Calculated properties

Within r2SCAN+rVV10, a substrate-free HfO₂ film with a thickness of 8 cation layers, cut parallel to the (011) plane of the polar Pca21 crystal (c-axis polarization, 5 H₂O added to each side of the slab, in-plane cell area 37 Å²) (remark: not checked against measurements) is found to have a bulk-referenced out-of-plane strain between cation planes 1 and 2 (labeled from the face with positive bound polarization charge) of -8.8 %, a bulk-referenced out-of-plane strain between cation planes 2 and 3 (labeled from the face with positive bound polarization charge) of 3.9 %, a bulk-referenced out-of-plane strain between cation planes 3 and 4 (labeled from the face with positive bound polarization charge) of 0.1 %, a bulk-referenced out-of-plane strain between cation planes 4 and 5 (labeled from the face with positive bound polarization charge) of 1.4 %, a bulk-referenced out-of-plane strain between cation planes 5 and 6 (labeled from the face with positive bound polarization charge) of 0.6 % and a bulk-referenced out-of-plane strain between cation planes 6 and 7 (labeled from the face with positive bound polarization charge) of -0.8 %. Within r2SCAN + T-matrix and Boltzmann transport, Cu on Ga's site in wurtzite GaN (P63mc) (charge -1, 1 unpaired electron, no free-carrier scattering, 1e20 defects/cm³, 300 K, relaxation-time approximation) (remark: this method missed its lab check on dopants that give free carriers; the defect's scattering is probably a little low; leaves out scattering by the defect's spin or reorientation) is found to have a frequency below which phonons carry 50% of the heat of 4.7 THz and a Λph at 50% cumulative κph of 110 nm. the reaction Ir(acac)(CO)2(g) + 12 O3(g) → Ir(s) + 7 CO2(g) + 3/2 H2(g) + 12 O2(g) + 2 H2O(g) (acac: acetylacetonate) was studied in r2SCAN+rVV10//rev-vdW-DF2 (remark: this method missed its lab check, putting depositions too far uphill), where its electronic reaction energy ΔEr equals -46.20 eV, its Gibbs reaction energy at 200 °C, all gases at 1 bar each equals -52.48 eV, its Gibbs reaction energy at 300 °C, all gases at 1 bar each equals -53.76 eV and its Gibbs reaction energy at 400 °C, all gases at 1 bar each equals -55.02 eV. Within B2GP-PLYP-D3(BJ)//ωB97X-D3(BJ), gaseous Ge(O)H2 (name: dihydridooxogermanium) is found to have an ionisation energy (vertical) of 10.23 eV. Within rev-vdW-DF2, cleavage of nitrogen from surface-bound CH₂N, with CH₂ and N both staying adsorbed, on θ-CuAl₂(001) terminated by aluminum (remark: not checked against measurements) is found to have a reaction energy with each species adsorbed separately of -0.92 eV. The band of the antisymmetric C-H stretch of CH3 bonded to N (mixed with the antisymmetric C-H stretch of CH3 bonded to Si; the lower in wavenumber of 2 such; one mode per cell) at the reacting site before the step O-H* + O-SiMe2(NMe2)* → (O)2SiMe2* + HNMe2 (earlier: SiMe2(NMe2)2 binds at O-H and loses NMe2 as HNMe2) on a-SiO₂ with 4.1 surface OH sites per nm² (cell covering 1.5 square nanometres) was studied in PBEsol (remark: not checked against measurements; one small patch, and a learned potential made the glass), where its IIR per cell (E ⊥ surface) equals 0.9 km/mol. the bond scission of adsorbed Al(CH₃)₂Br that gives Al(CH₃)₂* and Br* on molybdenum (110) was studied in RPBE//rev-vdW-DF2 (remark: an earlier saddle may be higher; a reactant or product has no intact minimum), where its transition-state energy referenced to the vapour-phase reactant equals -1.24 eV. Within optB88-vdW//r2SCAN+rVV10, an inhibitor layer of HCOOH (bound by HCOOH + NH2* → CHO2* + NH3) on NH₂/NH-terminated amorphous Si₃N₄ (4.3 NH₂/nm², 4.3 NH/nm²) (cell footprint 1.16 nm²) (remark: r2SCAN+rVV10 missed its lab check on layers' densities and losses; one patch of a glass that a learned potential made; the slab has a lower form) is found to have a coverage-dependent reaction energy per added molecule (0 to 0.9 molecules per nm²) of -0.75 eV, a coverage-dependent reaction energy per added molecule (0.9 to 1.7 molecules per nm²) of -0.51 eV, a coverage-dependent reaction energy per added molecule (1.7 to 2.6 molecules per nm²) of -0.47 eV, a coverage-dependent reaction energy per added molecule (2.6 to 3.4 molecules per nm²) of -0.39 eV and a coverage-dependent reaction energy per added molecule (3.4 to 4.3 molecules per nm²) of -0.38 eV. Carbon-vacancy-assisted migration of carbon-site nitrogen in 4H-silicon carbide (path: the lowest for long-range travel within one plane, charge -1) was studied in r2SCAN (remark: not checked against measurements), where its diffusion energy barrier equals 3.83 eV. the gas-phase reaction Al(N(CH3)2)Cl2 → Al(N(CH3)2)Cl + Cl was studied in optB88-vdW//PBE0-D3(BJ) (remark: not checked against measurements), where its enthalpy of reaction at 298 K equals 472.8 kJ mol⁻¹. An O atom (bonded to 4 In at 2.14 to 2.47 Å) in amorphous In-Ga-Zn-O (In:Ga:Zn = 5:1:3) (melt-quench model no. 4, without defects) was studied in r2SCAN with semicore states (remark: such values missed their lab check; a learned potential made the glass), where its ¹⁷O QCC (C_Q) equals -3.47 MHz. An O atom (bonded to 1 In and 3 Zn; 3.08 Å from the defect) at an O vacancy holding one H (charge +1; as H on metal; the missing O was bonded to 1 In and 2 Ga; nearest metals Ga at 1.8 Å, Ga at 2.0 Å, In at 2.5 Å, In at 3.2 Å and Zn at 3.2 Å) in amorphous InGaZnO4 (cooled at 270 K/ps) was studied in HSE06 on r2SCAN geometries (remark: such values missed their lab check; a learned potential made the glass; includes a lasting rearrangement of the glass), where its ¹⁷O QCC (C_Q) equals 4.29 MHz. Within HSE06 on r2SCAN geometries, an O atom (bonded to 1 In, 1 Ga and 1 Zn; 2.58 Å from the defect) at an O vacancy holding one H (charge +1; as H on metal; the missing O was bonded to 3 In and 1 Ga; nearest metals In at 2.0 Å, In at 2.2 Å, In at 2.3 Å, Ga at 2.8 Å and Zn at 3.2 Å) in amorphous In-Ga-Zn-O (In:Ga:Zn = 3:1:2) (remark: such values missed their lab check; a learned potential made the glass) is found to have a ¹⁷O QCC (C_Q) of 4.75 MHz. an isolated neutral Ti–Zr atom pair (energies in the center-of-mass system, collision at zero impact parameter, lowest state found) was studied in scalar-relativistic MP2 (remark: not checked against measurements; less sure, as one determinant describes the pair poorly; far from CCSD(T), as second order isn't enough), where its r_min(E = 1 eV) equals 1.597 angstrom and its r_min(E = 3 eV) equals 1.546 angstrom. Ge dangling-bond defect of the Ge_2O≡Ge type near the interface of Al₂O₃ on Ge(001) (0.3 Å into the Ge from interface 2, the lower (001) face of Ge against Al2O3, total charge 0, reaction: Ge• + H2 → Ge-H + H) was studied in r2SCAN+rVV10 (remark: one path at one site in one model; the released atom ends up bonded, not free; an end point may not be fully relaxed; not checked against measurements), where its final-state energy relative to the isolated neutral dangling bond and gas-phase H₂ equals 0.50 eV and its ΔE(∞), reactants and products each at infinite separation equals 1.72 eV. The etch step *TiCl + HCl(g) → *TiCl-Cl + H (on 1 O) (HCl splitting its H-Cl bond; once the site has reacted with 1 HCl) on clean (101) surface of anatase TiO₂ (simulation cell with a 1.16 nm² cross-section parallel to the surface) was studied in RPBE//r2SCAN+rVV10 (remark: not checked against measurements; other bonds change too; the product isn't quite the equation's), where its reaction energy from the separated reactants to the product equals -0.42 eV. Within RPBE, hexagonal tantalum mononitride (TaN) (P6̄m2) (WC structure, sheared on the (101̄0) plane in the [1̄21̄0] direction, all other stresses zero) (remark: not checked against measurements) is found to have a critical engineering shear strain at the stress peak of 28 %. Within PBEsol, substitutional Sc on the Cu site at the 1/2⟨110⟩ edge dislocation in cubic copper (Cu) (Fm3̄m) (b = 1/2⟨110⟩, ξ ∥ ⟨112⟩, (111) glide plane, defect repeated periodically every 8.7 Å along the line) (remark: the same calculation in r2SCAN missed its lab check) is found to have a dislocation binding energy Eb (Eb > 0 means attraction) of 0.50 eV. Within r2SCAN, the Zn_Ru-Vac_Ru complex in hcp ruthenium metal (lowest-energy state along the hop path) (remark: a rival form or path lies close; the same calculation in PBEsol missed its lab check) is found to have a V_rel of -3.7 Å3. the gas-phase protolysis CoCp2 + HCl → CoCpCl + CpH was studied in ωB97X-D3(BJ), where its length of the new cobalt–chlorine bond in the first reaction product equals 2.13 angstrom, its Mayer's bond order for the new cobalt-chlorine bond in the first-listed product equals 1.04, its Hirshfeld charge of Co in the first product equals 0.32 e, its H-C bond length in the second product (bond formed by the reaction) equals 1.11 angstrom and its Mayer bond index for the H-C bond formed in the second product equals 0.92. Within r2SCAN+rVV10, polar orthorhombic (Pca21) HfO₂ with V on 6.25% of the cation sites and N on 3.12% of the anion sites (stress-free, Hf₃₀V₂O₆₂N₂ SQS supercell, one configuration) is found to have an average Born effective charge of V of 4.67 e, an average Born effective charge of Hf of 5.24 e, an average Born effective charge of O of -2.62 e and an average Born effective charge of N of -2.26 e. Within HSE06 on r2SCAN geometries, an O atom (neighbours Zn at 1.99 Å (which has 4 O), In at 2.09 Å (4 O), In at 2.19 Å (5 O), Zn at 2.24 Å (5 O); 2.83 Å from the defect) at an O vacancy (charge +1; the missing O was bonded to 2 In, 1 Ga and 1 Zn; nearest metals Ga at 1.8 Å, In at 2.0 Å, Zn at 2.4 Å, In at 2.7 Å and In at 3.6 Å) in amorphous In-Ga-Zn-O (In:Ga:Zn = 5:1:6) (remark: not checked against measurements; a learned potential made the glass; this form is never the stable one in HSE06) is found to have an isotropic component of the ¹⁷O hyperfine tensor of -27.3 MHz, a principal ¹⁷O HFCC (smallest in magnitude) of -17.2 MHz, an oxygen-17 principal hyperfine parameter A of intermediate magnitude of -17.3 MHz and a largest-magnitude principal component of the oxygen-17 hyperfine interaction of -47.3 MHz. an extra Ag atom in amorphous TiSi (relaxed from the largest voids, mean over sites) was studied in RPBE on r2SCAN geometries (remark: the same calculation in r2SCAN missed its lab check; a learned potential made the glass; other atoms move most in some hops; single hops understate the barrier to diffusion), where its Em of the easiest single hop equals 0.90 eV and its solution energy at the saddle point of the lowest-barrier hop, relative to bulk Ag equals 2.09 eV. the gas-phase dissociation Ta(NtBu)F3 → TaF3 + NtBu was studied in ωB97M-V//ωB97X-D3(BJ) (remark: not checked against measurements), where its bond dissociation energy at 0 K equals 5.71 eV. Within HSE06, the F_O defect in a-Ga-Zn-O (Ga/Zn = 1/5) (parent site O, CN = 4: Ga (1.87 Å), Zn (2.02, 2.03, 2.12 Å)) (remark: a learned potential made the glass; not checked against measurements; one site in one model; the ion has left its site, so it's more like an interstitial near a neutral vacancy) is found to have a (+1/-1) level's depth below the conduction band minimum of -0.36 eV. the gas-phase ligand exchange Si(CH3)3(N(CH3)2) + Si2H6 → SiH(CH3)2(N(CH3)2) + CH3SiH2SiH3 was studied in PW6B95-D3(BJ)//ωB97X-D3(BJ) (remark: not checked against measurements), where its ΔH_rxn at 298 K equals 6.4 kJ mol⁻¹. the gas-phase reaction Ni(acac)2 + HF → NiF(acac) + Hacac (acac: acetylacetonato) was studied in CCSD(T)//PBE0-D3(BJ) (remark: not checked against measurements; the saddle lies below the separated products; a ground state's spin is unsure; the products need a change of spin; the barrier from the reactants' complex may be much higher), where its single-step enthalpy barrier at 298 K from separated reactants equals 61.6 kJ mol⁻¹. Within ωB97X-D3(BJ), gaseous Zn(NH2)2⁺ (doublet, cation of: diamidozinc) is found to have a zero point energy (ZPE) of 1.335 eV, a smallest harmonic wavenumber of 135 cm-1 and a highest harmonic frequency of 3639 cm-1. Within RPBE, Geᵢ in cubic nickel disilicide (NiSi₂) (Fm3̄m) (remark: not checked against measurements; the real crystal may never be dilute in its defects) is found to have a defect formation energy relative to the lowest-energy Ge site at the Ni-rich limit where a native defect becomes spontaneous of 4.14 eV, a defect formation energy relative to the lowest-energy Ge site at the Si-rich limit where a native defect becomes spontaneous of 3.48 eV and a formation energy relative to the most stable Ge site, at the midpoint of the chemical potential range of 3.81 eV. antipolar orthorhombic Pbca Hf₀.₇₅Zr₀.₂₅O₂ with 3.12% uncompensated O vacancies on the O sites (stress-free, Hf₂₄Zr₈O₆₂ SQS supercell, one configuration) was studied in r2SCAN+rVV10 (remark: not checked against measurements), where its total energy difference with respect to the polar Pca2_1 polymorph equals -19.5 meV per formula unit. Within ωB97M-V//ωB97X-D3(BJ), the gas-phase dissociation Mo(CO)4(PH3) → Mo(CO)4 + PH3 (remark: not checked against measurements) is found to have a bond dissociation energy at 0 K of 1.28 eV. Within r2SCAN, Al at the coincidence interface of Mo(110) with TiN(001) (one solute atom per 0.84 nm², matched at 12:10 surface cells, rotated by 26.2°, TiN strained by -1.9% and -4.1%) (remark: not checked against measurements; an idealized interface, with no sites tried inside the TiN; the fracture surfaces are metastable) is found to have a solute segregation energy to the free TiN fracture surface relative to a substitutional site in bulk Mo (negative if bound) of 1.88 eV.